According to r2SCAN, the Ce3Pd2O8(1 1 2) surface in I4/mmm, tetragonal (on: cation) (remark: with the H2O split) has an adsorption energy for H2O bound to a cationic metal or metalloid centre of -1.52 eV and a ΔΔE_ads(H2O − NH3) at a metal/metalloid ion site of 0.36 eV.
At the r2SCAN level, the Ni2Ge(10-12) surface in P6_3/mmc, hexagonal (no spin) shows a work function of 4.83 eV.